DFT results

DFT-HSE06 gives a neutral Al vacancy (site 2 of 7) in Al7AsSb6 [R3m] (42-atom cell) (remark: doubtful: the moment doesn't fit the electron count, so bands are partly filled on this k-mesh) a net magnetic moment of the simulation cell (spin only) of 1.5 μ_B and a largest atomic spin magnetic moment of 0.305 μ_B. mBJ predicts that Ba substituting for Y in YScInN3 [Imm2] (1 in 5) has a net magnetic moment of the simulation cell (spin only) of 1 μ_B and a largest atomic spin magnetic moment of 0.211 μ_B. DFT-r2SCAN predicts that the Sb_S defect (site 1 of 2) in LiHS [Pmc2_1] (1 out of 8) has a net magnetic moment of the simulation cell (spin only) of 1 μ_B and a largest atomic spin magnetic moment of 0.334 μ_B. DFT-PBE predicts that a neutral Au-on-S antisite in Au2S [Pn-3m] (24-atom cell) (remark: doubtful: the k-mesh, or the interpolation on it, may be too coarse) has a net magnetic moment of the simulation cell (spin only) of 1 μ_B and a largest atomic spin magnetic moment of 0.106 μ_B. DFT-PBE predicts that a neutral Ge vacancy in SiGe [R-3m] (52-atom cell) (remark: doubtful) has a net magnetic moment of the simulation cell (spin only) of 0.250 μ_B and a largest atomic spin magnetic moment of 0.021 μ_B. PBE+D3(BJ) gives P substituting for Se in Sn3S5Se [P3m1] (1 in 4) (remark: doubtful: the moment doesn't fit the electron count, so bands are partly filled on this k-mesh) a net magnetic moment of the simulation cell (spin only) of 0.778 μ_B and a largest atomic spin magnetic moment of 0.152 μ_B. optB88-vdW predicts that a neutral Ge vacancy (next to 2 Ge and 2 Si) in Ge5Si [Cm] (30-atom cell) (remark: doubtful) has a net magnetic moment of the simulation cell (spin only) of 0.366 μ_B and a largest atomic spin magnetic moment of 0.121 μ_B. DFT (LDA) predicts that a neutral Rb vacancy (site 2 of 2) in Rb2Sn2O3 [R-3m] (28-atom cell) (remark: doubtful) has a net magnetic moment of the simulation cell (spin only) of 0.004 μ_B and a largest atomic spin magnetic moment of 0.000 μ_B.